Computed values

DFT (PBEsol) run on WC-type vanadium nitride(11-20) surface, 9.5-Å-thick slab finished: WF = 4.1 eV [observed: VN (Fm-3m): work function = 3.56 eV]